Calculations on BiSe3Sn (P2_1/m, No. 11) with rev-vdW-DF2 yield a V/N of 27 Å3/atom.